Computed values

Within DFT (PBEsol), the band of the skeletal bend at C bonded to three C and Ru (the 3rd highest in wavenumber of 3 such; 2 modes per cell) at the reacting site after the step Ru(dmbd)(CO)3 → Ru(dmbd)(CO)2* + CO* (dmbd = 2,3-dimethylbutadiene) on adsorbate-free Mo(110) (1.1 nm² cell) (remark: such values missed their lab check in r2SCAN+rVV10; the product may have lower forms) is found to have an intensity-weighted ⟨ν̃_harm⟩ of 427 cm^-1.
Within r²SCAN+rVV10, the band of the bend of OH bonded to two Al and Ti (the 2nd highest in wavenumber of 4 such; one mode per cell) at the reacting site after the step O-SiMe3* + TiCl4 → O-TiCl3* + SiMe3Cl (earlier: SiMe3(NMe2) binds at O-H and loses NMe2 as HNMe2) on (0001)-oriented α-Al2O3 with a hydroxylated surface (15.3 bridging OH sites/nm²) (1.4 nm² cell) (remark: such values missed their lab check in r2SCAN+rVV10; the product may have lower forms) is found to have a harm. freq. of 1097 cm^-1 and an ω_harm (D in place of H) of 818 cm^-1.
Within DFT (PBEsol), the band of the symmetric N-H stretch of NH2 bonded to Si (2 modes per cell) at the reacting site after the step N-H* + HfCl4 → N-HfCl3* + HCl on β-Si3N4(10-10) with 4.5 NH2 and 4.5 NH per nm² (1.3 nm² cell) (remark: such values missed their lab check in r2SCAN+rVV10; the product may have lower forms) is found to have an intensity-weighted ⟨ν̃_harm⟩ of 3431 cm^-1.
Within r²SCAN+rVV10, a gain peak (mostly the O-H stretch of hydrogen-bonded OH bonded to Si) in the infrared difference spectrum (after less before, reacting groups only, field normal to the surface, 20 cm-1 line width) of the step Hf-O-H* + Hf(NMe2)4 → Hf-O-Hf(NMe2)3* + HNMe2 (earlier: HfCl4 binds at O-H and loses Cl as HCl, then H2O replaces the grafted group's Cl with OH, releasing HCl (three times)) on Q³ α-cristobalite SiO2(101) surface (4.9 SiOH nm⁻²) (1.6 nm² cell) (remark: such values missed their lab check in r2SCAN+rVV10; the product may have lower forms) is found to have a harm. freq. of 2211 cm^-1.
Within RPBE at r²SCAN's lattice, Mg on Ga's site next to Si on Ga's site in wurtzite GaN (P63mc) (charge 0, C1 symmetry, local vibrational mode: the highest of 9, mainly a stretch of N-Si) is found to have a harm. freq. of 833 cm^-1.
Within r2SCAN meta-GGA, the Re-H pair (Re_W–H_i) in 2H-WSe2 (#194) (2H polytype, at the measured lattice, charge 0, C2v symmetry, local vibrational mode: the 2nd highest of 3) is found to have a harm. freq. of 1300 cm^-1 and a harmonic vibrational frequency of the deuterated defect (H → D) of 922 cm^-1.
B on Ge's site next to Sb on Si's site in zinc-blende SiGe (F-43m) (an ordered alloy, charge 0, C3v symmetry, local vibrational mode: the 3rd highest of 3, 2-fold degenerate, in a phonon gap) was studied in RPBE at r²SCAN's lattice (remark: its lab check passed, but had no case like this), where its harmonic vibrational frequency (64-site supercell, single k-point) equals 286 cm^-1.
The band of the bend of OH bonded to two Hf (mixed with the antisymmetric Hf-O stretch of O bonded to two Hf; the 2nd highest in wavenumber of 4 such; 2 modes per cell) at the reacting site after the step O-H* + HfCl4 → O-HfCl3* + HCl on amorphous HfO2 with 6.7 OH per nm² (1.2 nm² cell) was studied in r²SCAN+rVV10 (remark: such values missed their lab check in r2SCAN+rVV10; one small patch, and a learned potential made the glass; the product may have lower forms), where its intensity-weighted ⟨ν̃_harm⟩ equals 820 cm^-1 and its ω_harm (D in place of H) equals 619 cm^-1.
Within rev-vdW-DF2, the band of the C-C stretch of CH bonded to two C (mixed with the bend of CH bonded to two C; the 3rd highest in wavenumber of 3 such; one mode per cell) at the reacting site after the step Si-H* + CoCp2 → Si-C5H5* + CoH(C5H5) on H/Si(100)-(2×1) at 1 ML coverage (one H on each dimerized Si) (1.2 nm² cell) (remark: the product may have lower forms) is found to have a harm. freq. of 1025 cm^-1.
Within r²SCAN+rVV10, the band of the symmetric W-F stretch of F bonded to W (one mode per cell) at the reacting site before the step WF4* → WF3* + F* (earlier: WF6 dissociates at its bond to F, then the fragment gives F to the face) on bare Ru(0001) (1.0 nm² cell) (remark: such values missed their lab check in r2SCAN+rVV10) is found to have a harm. freq. of 694 cm^-1.
Within PBEsol at r²SCAN's lattice, the H-H pair (H_i–H_i) in cubic Sc2O3 (charge 0, C1 symmetry, local vibrational mode: the highest of 4, mainly a stretch of H-H) (remark: the structure may be metastable in r2SCAN) is found to have a harm. freq. of 3969 cm^-1.
The Si-vacancy pair (Si_Ga–V_Ga) in ZB GaAs (charge 0, Cs symmetry, local vibrational mode: the 3rd highest of 3) was studied in PBEsol at r²SCAN's lattice (remark: the ground state's spin is unsure), where its harmonic vibrational frequency (64-site supercell, single k-point) equals 347 cm^-1.